cubic silver molybdate (Fd-3m, #227) was studied in r2SCAN meta-GGA, where its high-frequency dielectric constant equals 4.81, its min. optical phonon freq. (Γ point) equals 58 cm-1 and its ω_max(Γ) with LO–TO splitting equals 863 cm-1.
Within r2SCAN meta-GGA, a (100) slab of orthorhombic MoPt₃ (Pmmn, #59) is found to have a vacuum work function of 5.31 eV.
Within r²SCAN+U, rhombohedral Sr₃ScCrO₆ (R-3c, #167) is found to have an atomic volume of 13.5 Å^3/atom.
orthorhombic ZrIr (Cmcm, #63) was studied in r2SCAN meta-GGA, where its transport spin polarization (negative if minority spins dominate) equals 0.00 %, its lowest intraband plasma frequency over all polarization directions equals 2.41 eV, its largest principal plasma frequency equals 5.79 eV, its product of bulk resistivity and electron mean free path equals 17.4 10⁻¹⁶ Ω m², its best-axis ρλ product equals 9.8 10⁻¹⁶ Ω m² and its ρλ figure of merit along the least favorable axis equals 47.0 10⁻¹⁶ Ω m².
A (10-11) slab of hexagonal YHf₃N₄ (P6₃/mmc, #194) was studied in r2SCAN meta-GGA, where its surface energy per unit area equals 2.09 J/m2.
monoclinic La₄CoSn (C2/m, #12) was studied in GGA-PBEsol, where its heat of formation equals -0.37 eV/atom.
Within r2SCAN meta-GGA, orthorhombic TaMo (Cmmm, #65) is found to have an atomic volume of 16.7 Å^3/atom.
Within r2SCAN meta-GGA, a (015) slab of orthorhombic Fe₄Ni₅Zn (Pmmm, #47) is found to have a vacuum work function of 4.87 eV.